DFT results

Nb2O5 [Pmmn]
functional: SevenNet-l3i5+D3(BJ) (machine-learned potential)
ΔE (vs. I4/mmm phase): -157.7 meV atom⁻¹

orthorhombic Ta₂O₅ [Pmmn, orthorhombic]
functional: PBEsol
remark: doubtful: it includes the strain energy of another functional's geometry
ΔE (vs. I4/mmm phase): -149.6 meV atom⁻¹

SiO2 [I41/amd]
functional: BKS (force field)
ΔE (vs. I4/mmm phase): -201.8 meV atom⁻¹